First-principles data

formula, space group, method, result
monoclinic SnO2Se2Cl8, No. 15, r2SCAN+rVV10, "square root of the a-axis mean-square displacement of Sn at 298 K 0.146 Å; rms displacement of Sn along the b axis at 298 K 0.153 Å; root mean square atomic displacement (Sn, ∥ c, 298 K) 0.149 Å; square root of the a-axis mean-square displacement of O at 298 K 0.158 Å; rms displacement of O along the b axis at 298 K 0.185 Å; root mean square atomic displacement (O, ∥ c, 298 K) 0.192 Å"
tetragonal CuGaCl4 (copper gallium chloride), No. 112, r²SCAN, "root mean square atomic displacement (Cu, ∥ c, 298 K) 0.185 Å; rms vibrational amplitude of copper in a direction perpendicular to c at 298 K 0.195 Å; root mean square atomic displacement (Ga, ∥ c, 298 K) 0.136 Å; rms vibrational amplitude of gallium in a direction perpendicular to c at 298 K 0.150 Å; root mean square atomic displacement (Cl, ∥ c, 298 K) 0.176 Å; rms vibrational amplitude of chlorine in a direction perpendicular to c at 298 K 0.173 Å"
LaTaN3, Cm, r²SCAN, "square root of the a-axis mean-square displacement of N at 298 K 0.073 Å; rms displacement of N along the b axis at 298 K 0.070 Å; root mean square atomic displacement (N, ∥ c, 298 K) 0.079 Å"
monoclinic BiMn3(BO3)4, No. 5, r2SCAN+U, "square root of the a-axis mean-square displacement of Bi at 298 K 0.074 Å; rms displacement of Bi along the b axis at 298 K 0.079 Å; root mean square atomic displacement (Bi, ∥ c, 298 K) 0.077 Å; square root of the a-axis mean-square displacement of Mn at 298 K 0.062 Å; rms displacement of Mn along the b axis at 298 K 0.058 Å; root mean square atomic displacement (Mn, ∥ c, 298 K) 0.077 Å"